Cl substituting for Te (site 2 of 4) in Hg2ZnSTe2 in Cm (1 in 12) was studied in MS-B86bl (remark: doubtful: it includes the strain energy of another functional's geometry), where its substitution energy equals -0.50 eV.
Within r2SCAN, Ag substituting for In (next to 4 Au, 3 Sb and 3 Sn) in Au4In3SnSb4 in Cm (1 in 9) is found to have a substitution energy of 0.09 eV.
Within r2SCAN+SOC, Pb on the Sn site (PbSn) (8-fold site) in La2Rh4AgSn3 in No. 21 (1 in 9) (remark: doubtful: it includes the strain energy of another functional's geometry) is found to have a substitution energy of 0.56 eV.
Within r2SCAN, Ba on the Sr site (BaSr) in CrB-type SrGe in No. 63 (1 in 16) is found to have a substitution energy of 0.11 eV.
Within r2SCAN, Al on the Ge site (AlGe) in Co2Ge in No. 129 (1 in 8) (remark: doubtful) is found to have a substitution energy of -0.12 eV.
Within PBEsol, Cu substituting for Rh in Ir3Rh2 in I4/mmm (1 in 10) is found to have a substitution energy of 0.54 eV.
Ga on the Si site (GaSi) in BaSiSe3 in No. 12 (1 in 8) was studied in LDA (remark: doubtful: it includes the strain energy of another functional's geometry), where its substitution energy equals 0.74 eV.
Fe on the Mn site (FeMn) in MnSe in No. 119 (1 in 16) was studied in PET-OMat-S (machine-learned potential) (remark: doubtful), where its substitution energy equals 0.93 eV.
Within r2SCAN+D3(BJ)-ATM, Ge on the Si site (GeSi) in CaSiN2 in No. 122 (1 in 16) (remark: doubtful: it includes the strain energy of another functional's geometry) is found to have a substitution energy of 2.64 eV.
Br on the S site (BrS) (site 4 of 7) in Hf3TaS7Se in No. 156 (1 in 28) was studied in optB88-vdW (remark: doubtful: it includes the strain energy of another functional's geometry), where its substitution energy equals -0.26 eV.
Within SevenNet-0 (machine-learned potential), Hg substituting for Al (site 6 of 6) in CoCu3Al6 in P3m1 (1 in 18) is found to have a substitution energy of 0.90 eV.
Within HSE06, Al on the Zn site (AlZn) in chalcopyrite ZnSiN2 (1 in 8) (remark: doubtful: it includes the strain energy of another functional's geometry) is found to have a substitution energy of 0.62 eV.
In on the Al site (InAl) (site 3 of 4) in Ga3Al4As2Sb5 in No. 1 (1 in 8) was studied in PET-MAD-S 1.6 (machine-learned potential), where its substitution energy equals 0.28 eV.
Within LDA, Te on the Se site (TeSe) (3-fold site) in Sb8Se3 in No. 12 (1 in 9) (remark: doubtful: it includes the strain energy of another functional's geometry) is found to have a substitution energy of 0.25 eV.
P on the O site (PO) in BaBi2O6 in No. 162 (1 in 18) was studied in r2SCAN, where its substitution energy equals 1.99 eV.
Within r2SCAN+rVV10, S on the O site (SO) in CrSnO2 in No. 166 (1 in 14) (remark: doubtful: it includes the strain energy of another functional's geometry) is found to have a substitution energy of 3.09 eV.
Within PBEsol, Si on the Pt site (SiPt) in A15 Nb3Pt in No. 223 (1 in 8) is found to have a substitution energy of -0.42 eV.
Within PET-OMat-S (machine-learned potential), Sc on the Ag site (ScAg) in chalcopyrite AgInSe2 in No. 122 (1 in 10) is found to have a substitution energy of -1.91 eV.
Within PBEsol, Mn on the W site (Mn_W) in trirutile WV2O6 (1 in 4) (remark: doubtful: the cell isn't fully relaxed) is found to have a substitution energy of 0.74 eV.
Al substituting for Ga (8-fold site) in Y2Pt4NiGa3 in C222 (1 in 9) was studied in PET-MAD-S 1.6 (machine-learned potential), where its substitution energy equals -0.45 eV.
Within r2SCAN, Sc on the Zr site (ScZr) (site 1 of 2) in Zr3Ta4C7 in No. 12 (1 in 9) is found to have a substitution energy of -0.08 eV.
As on the Se site (AsSe) (site 7 of 10) in ZrSnPt3Se10 in No. 156 (1 in 30) was studied in rVV10, where its substitution energy equals 0.32 eV.
Cr on the Fe site (CrFe) in Fe4Pd5 in No. 139 (1 in 12) was studied in PBEsol (remark: doubtful: the result may have an error that comes from the set-up or the analysis), where its substitution energy equals 0.81 eV.
Within HSE06, Ta on the Sc site (TaSc) in Sc4IrZn3 in No. 123 (1 in 16) (remark: doubtful: it includes the strain energy of another functional's geometry) is found to have a substitution energy of 1.16 eV.
Within PET-MAD-S 1.6+D3(BJ) (machine-learned potential), Zn on the Ga site (ZnGa) in chalcopyrite CuGaTe2 in No. 122 (1 in 8) is found to have a substitution energy of -0.07 eV.
Ge substituting for V in V3Co in Pm-3n (1 in 24) was studied in HSE06, where its substitution energy equals -0.25 eV.
Within r2SCAN+rVV10, Hg substituting for In in wolframite-type InVO4 in P2/c (1 in 4) is found to have a substitution energy of 5.14 eV.
Within rVV10, Cl on the Se site (ClSe) (site 6 of 6) in TaW3Se6Te2 in No. 156 (1 in 18) is found to have a substitution energy of 0.78 eV.
Hg substituting for In in Sc2InN3 in P2/m (1 in 4) was studied in PBEsol, where its substitution energy equals 2.97 eV.
Ge on the B site (GeB) in a sheet of AgBSe2 (1 in 8) was studied in LDA (remark: doubtful: it includes the strain energy of another functional's geometry), where its substitution energy equals 0.61 eV.
Cd on the Al site (CdAl) (site 2 of 2) in Ga2AlAs3 in No. 146 (1 in 4) was studied in r2SCAN+D3(BJ)-ATM, where its substitution energy equals 1.64 eV.
Mg substituting for Al (site 4 of 6) in Al3AsSb2 in Pm (1 in 12) was studied in rSCAN (remark: doubtful: it includes the strain energy of another functional's geometry), where its substitution energy equals 0.31 eV.